DFT results

DFT-PBEsol predicts that spinel Co₂TiO₄ in Fd3̄m, cubic has a polycrystalline Poisson's ratio ν (Hill average) of 0.380, an isotropic aggregate VP of 7.126 km s⁻¹, a vt (polycrystal) of 3.134 km s⁻¹ and a Debye temperature from elastic constants of 485.1 K. In experiments on it, the longitudinal speed of sound is 6.97 km/s (spinel, polycrystal) and the transverse speed of sound is 3.56 km/s (spinel, polycrystal).
DFT-r2SCAN predicts that Ru2 Ta1 Ti1 in Fm3̄m, cubic has a polycrystalline Poisson's ratio ν (Hill average) of 0.345, an isotropic aggregate VP of 5.562 km s⁻¹, a vt (polycrystal) of 2.703 km s⁻¹ and a Debye temperature from elastic constants of 365.7 K.